First-principles data

interstitial O near the interface in model 2 of a-SiO2 on a-InGaZnO4 (1.1 Å into the amorphous SiO2 from interface 2, bonded to 1 In + 1 O at charge +1, bonded to 3 In at charge -2) was studied in TASK (remark: one site in one model; the glass itself may hold the carrier; includes a wider rearrangement of the stack; the defect moves or rebonds away from this site; the same calculation in HSE06 missed its lab check), where its ε(0/-2) − E_VBM, a-InGaZnO4 equals 0.56 eV.